First-principles data

1. rhombohedral NaLiB2O3F2 in R32: r²SCAN net magnetic moment μ 0.00 μB/atom
2. CaEu2F6 in P-62m: r²SCAN+U, with Eu²⁺ and U = 5 eV position of the lowest unoccupied 4f level (r2SCAN+U) 15.2 eV, position of the highest occupied 4f level (r2SCAN+U) 4.3 eV